Computed values

With r2SCAN meta-GGA, we obtain for a hydrogen–vacancy defect pair (Hᵢ–V(O)) in α-Al₂O₃ in R3̄c (net charge -1 e) a Bader charge of one Al atom 3.7 Å from the defect center of 2.51 e and a Bader charge of one O atom 3.8 Å from the defect center of -1.65 e.